Calculated properties

Q: What does r2SCAN-D4//ωB97X-D3(BJ) give for the reactant complex of the gas-phase protolysis MoO2Cl2 + N2H4 → MoO2(NH2NH)Cl + HCl (singlet) (remark: not checked against measurements)?
A: The 298 K enthalpy referenced to the isolated reactants is -87.6 kJ mol⁻¹.

Task: estimate the ωB97M-V//ωB97X-D3(BJ) result for the reactant complex of the gas-phase reaction Hf(N(CH3)2)4 + cyclo[NHSiH2NHSiH2] → Hf(cyclo[NSiH2NHSiH2])(N(CH3)2)3 + HN(CH3)2 (singlet; second reactant: a molecular model of a silazane ring of two Si; surface modeled: silicon nitride) (remark: not checked against measurements; a structure keeps a stray imaginary mode).
Answer: 298 K enthalpy referenced to the isolated reactants -80.3 kJ mol⁻¹

Task: estimate the r2SCAN-D4//ωB97X-D3(BJ) result for the product complex of the gas-phase silylation NiCp2 + SiH4 → Ni(SiH3)Cp + CpH (triplet) (remark: not checked against measurements).
Answer: 298 K enthalpy referenced to the isolated reactants 107.8 kJ mol⁻¹

Task: estimate the ωB97M-V//ωB97X-D3(BJ) result for the reactant complex of the gas-phase abstraction Ir(MeCp)(chd) + O → Ir(cyclo[C(CH2)CHCHCHCH])(chd) + OH (triplet; chd: 1,3-cyclohexadiene) (remark: not checked against measurements).
Answer: 298 K enthalpy referenced to the isolated reactants -111.5 kJ mol⁻¹

Q: What does ωB97M-V//ωB97X-D3(BJ) give for the reactant complex of the gas-phase reaction Hf(CH3O)3Cp + SiH(NH2)3 → HfH(CH3O)2Cp + Si(NH2)3(OCH3) (singlet; second reactant: a molecular model of a hydride on nitride; surface modeled: silicon nitride) (remark: not checked against measurements)?
A: The 298 K enthalpy referenced to the isolated reactants is -47.2 kJ mol⁻¹.

Q: What does PBE0-D3(BJ)//ωB97X-D3(BJ) give for an intermediate of the gas-phase ligand exchange Ru(EtCp)(dmpd) + AlH3 → RuH(dmpd) + AlH2(EtCp) (singlet, with both the old and the new bonds; dmpd: 2,4-dimethylpentadienyl) (remark: not checked against measurements)?
A: The 298 K enthalpy referenced to the isolated reactants is -64.2 kJ mol⁻¹.

Task: estimate the r2SCAN-D4//ωB97X-D3(BJ) (ωB97X-V for some structures) result for an intermediate of the gas-phase ligand exchange MoI4 + BH3 → MoHI3 + BH2I (triplet, with both the old and the new bonds) (remark: not checked against measurements).
Answer: 298 K enthalpy referenced to the isolated reactants -81.9 kJ mol⁻¹

Q: What does PW6B95-D3(BJ)//ωB97X-D3(BJ) give for the reactant complex of the gas-phase oxidative addition Rh(C2H4)(acac) + Si2H6 → Rh(C2H4)(SiH3)2(acac) (singlet; acac: acetylacetonate) (remark: not checked against measurements)?
A: The 298 K enthalpy referenced to the isolated reactants is -162.3 kJ mol⁻¹.

Task: estimate the PW6B95-D3(BJ)//ωB97X-D3(BJ) result for the reactant complex of the gas-phase oxidative addition Rh(acac) + HCl → RhH(acac)Cl (triplet; acac: acetylacetonate) (remark: not checked against measurements; a ground state's spin is unsure).
Answer: 298 K enthalpy referenced to the isolated reactants -55.4 kJ mol⁻¹

Task: estimate the ωB97M-V//ωB97X-D3(BJ) result for the exit-channel complex of the gas-phase Ti(CH3)Cl3 + AlH3 → TiH(CH3)Cl2 + AlH2Cl ligand exchange (singlet) (remark: not checked against measurements).
Answer: 298 K enthalpy referenced to the isolated reactants -87.6 kJ mol⁻¹

Task: estimate the PBE0-D3(BJ)//ωB97X-D3(BJ) result for the encounter complex for gas-phase conversion of MoO2F2 and BH3 into MoH(O)2F and BH2F by ligand exchange (singlet) (remark: not checked against measurements).
Answer: 298 K enthalpy referenced to the isolated reactants -95.2 kJ mol⁻¹

Task: estimate the PBE0-D3(BJ)//ωB97X-D3(BJ) result for the product complex for MoF6 + Si(NH2)3 → MoF5 + SiF(NH2)3 in the gas phase (doublet; second reactant: a molecular model of a K centre, which is a threefold Si with an unpaired electron; surface modeled: silicon nitride) (remark: not checked against measurements).
Answer: 298 K enthalpy referenced to the isolated reactants -432.8 kJ mol⁻¹

Q: What does ωB97M-V//ωB97X-D3(BJ) give for the reactant complex of the gas-phase reaction HfCpCl3 + C6H5OH → Hf(OC6H5)CpCl2 + HCl (singlet; second reactant: a molecular model of a phenolic hydroxyl; surface modeled: an oxidised carbon mask, or a resist) (remark: not checked against measurements)?
A: The 298 K enthalpy referenced to the isolated reactants is -39.3 kJ mol⁻¹.

Q: What does PBE0-D3(BJ)//ωB97X-D3(BJ) give for the reactant complex of the gas-phase protolysis WH2Cp2 + CH3OH → WH2(CH3O)Cp + CpH (singlet) (remark: not checked against measurements)?
A: The 298 K enthalpy referenced to the isolated reactants is -30.4 kJ mol⁻¹.

Q: What does r2SCAN-D4//ωB97X-D3(BJ) (ωB97X-V for some structures) give for an intermediate of the gas-phase oxidative addition Ru(PhEt) + H2 → RuH2(PhEt) (triplet, with both the old and the new bonds; PhEt: ethylbenzene) (remark: not checked against measurements)?
A: The 298 K enthalpy referenced to the isolated reactants is -97.8 kJ mol⁻¹.

Q: What does PW6B95-D3(BJ)//ωB97X-D3(BJ) give for the product complex of the gas-phase silylation Rh(C2H4)2Cp + SiH4 → Rh(C2H4)2(SiH3) + CpH (singlet) (remark: not checked against measurements)?
A: The 298 K enthalpy referenced to the isolated reactants is 11.6 kJ mol⁻¹.

Q: What does ωB97M-V//ωB97X-D3(BJ) give for the reactant complex of the gas-phase abstraction Ru(cymene)(tmm) + OH → Ru(cyclo[C(C(CH3)2)CHCHC(CH3)CHCH])(tmm) + H2O (doublet; cymene: p-cymene, tmm: trimethylenemethane) (remark: not checked against measurements)?
A: The 298 K enthalpy referenced to the isolated reactants is -140.6 kJ mol⁻¹.

Task: estimate the PW6B95-D3(BJ)//ωB97X-D3(BJ) result for the complex of Ti(SiHCl2)F3 with HF resulting from gas-phase silyl group transfer between TiF4 and SiH2Cl2 (singlet) (remark: not checked against measurements).
Answer: 298 K enthalpy referenced to the isolated reactants 153.5 kJ mol⁻¹

Q: What does r2SCAN-D4//ωB97X-D3(BJ) give for the product complex of the gas-phase protolysis Rh(acac)3 + HI → Rh(acac)2I + Hacac (singlet; Hacac: acetylacetone (enol), acac: acetylacetonate) (remark: not checked against measurements)?
A: The 298 K enthalpy referenced to the isolated reactants is -52.7 kJ mol⁻¹.

Task: estimate the r2SCAN-D4//ωB97X-D3(BJ) result for the product complex of the gas-phase ligand exchange Al(CH3CH(CH3)O)(CH3)2 + AlH3 → AlH(CH3CH(CH3)O)(CH3) + AlH2(CH3) (singlet) (remark: not checked against measurements).
Answer: 298 K enthalpy referenced to the isolated reactants -199.2 kJ mol⁻¹

Task: estimate the PBE0-D3(BJ)//ωB97X-D3(BJ) result for the reactant complex of the gas-phase reaction MoO2Br2 + SiH(OSiH3)3 → MoO2(Si(OSiH3)3)Br + HBr (singlet; second reactant: a molecular model of a hydride; surface modeled: silica) (remark: not checked against measurements).
Answer: 298 K enthalpy referenced to the isolated reactants -28.7 kJ mol⁻¹

Q: What does r2SCAN-D4//ωB97X-D3(BJ) give for an intermediate of the gas-phase reaction HCl + Si(NH2)4 → NH3 + SiCl(NH2)3 (singlet, whose only reacting bonds are the old Si-N and the new H-N; second reactant: a molecular model of an amino group; surface modeled: silicon nitride) (remark: not checked against measurements)?
A: The 298 K enthalpy referenced to the isolated reactants is -46.3 kJ mol⁻¹.

Q: What does ωB97M-V//ωB97X-D3(BJ) give for the reactant-complex minimum on the gas-phase potential energy surface for MoCl5 + Si(OH)(NH2)3 → Mo(OSi(NH2)3)Cl4 + HCl (doublet; second reactant: a molecular model of a silanol on nitride; surface modeled: silicon nitride) (remark: not checked against measurements)?
A: The 298 K enthalpy referenced to the isolated reactants is -78.8 kJ mol⁻¹.

Q: What does ωB97M-V//ωB97X-D3(BJ) give for an intermediate of the gas-phase reaction Al(CH3CH(CH3)O)(CH3)2 + Si(OH)3(Si(OH)3) → Al(Si(OH)3)(CH3)2 + Si(OH)3(OCH(CH3)2) (singlet, whose only reacting bonds are the old Al-O and the new Si-O; second reactant: a molecular model of an oxygen vacancy, which is an Si-Si bond; surface modeled: silica) (remark: not checked against measurements)?
A: The 298 K enthalpy referenced to the isolated reactants is -87.5 kJ mol⁻¹.

Task: estimate the r2SCAN-D4//ωB97X-D3(BJ) result for the complex formed between Al(C2H5)3 and OH prior to the gas-phase abstraction yielding Al(CH3CH)(C2H5)2 and H2O (doublet) (remark: not checked against measurements).
Answer: 298 K enthalpy referenced to the isolated reactants -277.1 kJ mol⁻¹

Task: estimate the PBE0-D3(BJ)//ωB97X-D3(BJ) (ωB97X-V for some structures) result for the encounter complex for gas-phase conversion of MoOF4 and Al(CH3)2Cl into MoOClF3 and Al(CH3)2F by ligand exchange (singlet) (remark: not checked against measurements).
Answer: 298 K enthalpy referenced to the isolated reactants -55.0 kJ mol⁻¹

Q: What does r2SCAN-D4//ωB97X-D3(BJ) give for the reactant complex of the gas-phase reaction Ru(C2H5)Cp(CO)2 + SiF(OSiH3)3 → RuCpF(CO)2 + Si(OSiH3)3(CH2CH3) (singlet; second reactant: a molecular model of a fluoride; surface modeled: silica) (remark: not checked against measurements)?
A: The 298 K enthalpy referenced to the isolated reactants is -24.9 kJ mol⁻¹.

Task: estimate the PW6B95-D3(BJ)//ωB97X-D3(BJ) result for the reactant complex of the gas-phase ligand exchange SiH(CH3)3 + AlH3 → SiH2(CH3)2 + AlH2(CH3) (singlet) (remark: not checked against measurements).
Answer: 298 K enthalpy referenced to the isolated reactants -44.5 kJ mol⁻¹

Q: What does ωB97M-V//ωB97X-D3(BJ) give for an intermediate of the gas-phase reaction Ru(C2H5)Cp(CO)2 + cyclo[CH2SiH2CH2SiH2] → Ru(CH2SiH2CH2SiH2CH2CH3)Cp(CO)2 (singlet, whose only reacting bonds are the old Ru-C and the new Ru-C; second reactant: a molecular model of a carbosilane ring of two Si; surface modeled: a low-k organosilicate) (remark: not checked against measurements)?
A: The 298 K enthalpy referenced to the isolated reactants is 167.4 kJ mol⁻¹.

Q: What does PW6B95-D3(BJ)//ωB97X-D3(BJ) give for the product complex of the gas-phase protolysis Pt(MeCp)(CH3)3 + HCOOH → Pt(HCOO)(CH3)3 + MeCpH (singlet; MeCpH: 1-methylcyclopentadiene) (remark: not checked against measurements)?
A: The 298 K enthalpy referenced to the isolated reactants is -17.9 kJ mol⁻¹.

Q: What does ωB97M-V//ωB97X-D3(BJ) give for the product complex of the gas-phase silylation Ir(CH2CHCH2)(CO)3 + SiH4 → Ir(SiH3)(CO)3 + CH3CHCH2 (singlet) (remark: not checked against measurements)?
A: The 298 K enthalpy referenced to the isolated reactants is -107.1 kJ mol⁻¹.

Q: What does PBE0-D3(BJ)//ωB97X-D3(BJ) give for an intermediate of the gas-phase oxidative addition Ru(dmbd)(CO)2 + CH4 → RuH(dmbd)(CH3)(CO)2 (singlet, with both the old and the new bonds; dmbd: 2,3-dimethylbutadiene) (remark: not checked against measurements)?
A: The 298 K enthalpy referenced to the isolated reactants is -25.1 kJ mol⁻¹.